Computed values

Calculations on Ni$_{5}$BeGa$_{2}$B$_{2}$ [No. 127] with r2SCAN yield a ρ of 7.84 g/cm^3, an energy above the convex hull of competing phases of 149 meV/atom, a cohesive energy of the solid of 4.73 eV per atom and a total DOS at the Fermi energy of 0.41 per eV per atom.

Calculations on the (001) surface of LaSc(BO$_{3}$)$_{2}$ [No. 4] (against: SiC) with r2SCAN (remark: about 0.7 eV more on a face of like energy) yield a depth of the valence band maximum below the vacuum level in semilocal DFT of 6.81 eV and a semi-local DFT electron affinity (EA) of 1.97 eV.

Calculations on ScIrTe [No. 216] with r2SCAN yield a ρ of 9.68 g/cm^3, an energy above the convex hull of competing phases of 76 meV/atom, a cohesive energy of the solid of 5.49 eV per atom and a total DOS at the Fermi energy of 0.00 per eV per atom.

Calculations on Ca4PoSe3 [R-3m] with r2SCAN yield a ρ of 4.47 g/cm^3, an energy above the convex hull of competing phases of 27 meV/atom and a cohesive energy of the solid of 4.39 eV per atom.

Calculations on a neutral oxygen monovacancy ($\mathrm{V_{O}}$) in PbBe$_{3}$Al$_{2}$O$_{7}$ [No. 186] with r2SCAN yield a net moment change per monovacancy (ΔM$_{vac}$) of 0.00 μB.

Calculations on copper-site nickel ($\mathrm{Ni_{Cu}}$) in Li$_{3}$CuS$_{2}$ [No. 122] with the study of a defect in DD-RSH-CAM (in r²SCAN's lattice) yield a DD-RSH-CAM donor ionization energy of 1.88 eV and a DD-RSH-CAM energy separation between the deepest defect level and the nearer of the VBM and CBM of 1.88 eV.

Calculations on PdTi$_{4}$Te$_{8}$ [No. 12] with r2SCAN yield a bulk modulus of 46 GPa.

Calculations on MnFe$_{2}$S$_{4}$ [No. 82] (start: r²SCAN) with spin-polarised G0W0@r²SCAN yield a r²SCAN-based G₀W₀ offset of the lowest unoccupied d level above the conduction band edge of 0.00 eV.